Simulation summary

Ge(100)(2×1) with 0.5 ML OH and 0.5 ML H paired on each dimer, with OH confined to one side of the row, Cl atom (in Cl5Si2; bonded to Si; one of 5 alike) of the adsorbed product of the step O-H* + Si2Cl6 → O-Si(SiCl3)Cl2* + HCl (SiCl3 = trichlorosilyl), θ = 0.78 nm⁻²; r2SCAN+rVV10 (remark: the product may have lower forms); internuclear distance of the chlorine-silicon bond 2.03 Å; vertical position with respect to the top non-H surface atom prior to adsorption 4.2 Å
Si0.5Ge0.5(100)-2×1 with 1 ML of H (one on every dimer atom), Cl atom (in Cl5Si2; bonded to Si; one of 5 alike) of the adsorbed product of the step Si-H* + Si2Cl6 → Si-Si(SiCl3)Cl2* + HCl (SiCl3 = trichlorosilyl), θ = 0.82 nm⁻²; r2SCAN+rVV10 (remark: one random arrangement of the alloy; the product may have lower forms); internuclear distance of the chlorine-silicon bond 2.03 Å; vertical position with respect to the top non-H surface atom prior to adsorption 5.6 Å